When Au2 In1 Pt1 Sr1 in Imm2 is calculated with r2SCAN meta-GGA, the rigidity modulus is 18.3 GPa, the Young's modulus (Y) is 51.1 GPa, the transverse contraction ratio is 0.40, the density ρ is 11.5 g/cm3, the incompressibility K is 80.3 GPa and the A_U is 0.38.
When Na1 P1 in P2₁2₁2₁ is calculated with r2SCAN meta-GGA, the rigidity modulus is 14.7 GPa, the Young's modulus (Y) is 37.9 GPa, the transverse contraction ratio is 0.29, the density ρ is 2.11 g/cm3, the incompressibility K is 29.8 GPa and the A_U is 0.72.